distorted cubic TaN(100) without adsorbates, reacted SiMe3Cl (split into C3H9Si (on Ta) and Cl (on Ta)), coverage 0.65 per nm²
functional: r²SCAN on r²SCAN+rVV10 geometries
remark: the thin slab distorts; the surface is metastable, as it has a lower form; other products may be lower
work function with the adsorbate present: 3.75 eV

bare RuAl(110), intact adsorbed TiBr4, coverage 1.00 per nm²
functional: r²SCAN on r²SCAN+rVV10 geometries
remark: partly dissociated, with a bond stretched by over 18%; at best metastable, as a reacted form is lower
work function with the adsorbate present: 4.85 eV

bare Rh(111), reacted N2O (split into N2 (on Rh) and O (on Rh)), coverage 1.01 per nm²
functional: r²SCAN on r²SCAN+rVV10 geometries
remark: other products may be lower
work function with the adsorbate present: 5.30 eV

Ru(0001) slab with H adatoms in threefold fcc sites at full monolayer coverage, intact adsorbed RuO4, coverage 0.99 per nm²
functional: r²SCAN on r²SCAN+rVV10 geometries
remark: at best metastable, as a reacted form is lower
work function with the adsorbate present: 5.90 eV

clean Cu(111), reacted Si2Cl6 (split into Cl5Si2 (on Cu) and Cl (on Cu)), coverage 1.14 per nm²
functional: r²SCAN on r²SCAN+rVV10 geometries
remark: other products may be lower
work function with the adsorbate present: 5.06 eV

clean Ir(111), adsorbed product of the step BCl3 → BCl2* + Cl*, coverage 0.98 per nm²
functional: r²SCAN on r²SCAN+rVV10 geometries
remark: the product may have lower forms
work function with the adsorbate present: 5.48 eV

TiN(111) slab capped by a complete layer of NH in place of the next N plane, adsorbed product of the step N-H* + MoO2Cl2 → N-MoO2Cl* + HCl, coverage 1.08 per nm²
functional: r²SCAN on r²SCAN+rVV10 geometries
remark: an idealized termination; the product may have lower forms
work function with the adsorbate present: 4.25 eV

bare (010) surface of NiSi (space group Pnma, b < a and b < c), reacted GeH4 (split into GeH3 (on Ni and Si) and H (on Si)), coverage 0.89 per nm²
functional: r²SCAN on r²SCAN+rVV10 geometries
remark: the thin slab distorts; the surface is metastable, as it has a lower form; other products may be lower
work function with the adsorbate present: 4.47 eV

(111)-oriented CoSi2 with a bare surface ending in the atomic planes Si, Co, Si, intact adsorbed Pt(MeCp)Me3, coverage 0.91 per nm²
functional: r²SCAN on r²SCAN+rVV10 geometries
work function with the adsorbate present: 3.87 eV

O-covered Mo(110) (0.50 ML, threefold sites, 2×1), intact adsorbed NH2, coverage 0.89 per nm²
functional: r²SCAN on r²SCAN+rVV10 geometries
work function with the adsorbate present: 4.80 eV

clean Co(0001), adsorbed product of the step Ru(dmbd)(CO)3 → Ru(dmbd)(CO)2* + CO* (dmbd = 2,3-dimethylbutadiene), coverage 1.19 per nm²
functional: r²SCAN on r²SCAN+rVV10 geometries
remark: the product may have lower forms
work function with the adsorbate present: 4.30 eV

bare Al(111), reacted GaMe3 (split into C2H6Ga (on Al) and CH3 (on Al)), coverage 0.91 per nm²
functional: r²SCAN on r²SCAN+rVV10 geometries
remark: other products may be lower
work function with the adsorbate present: 4.15 eV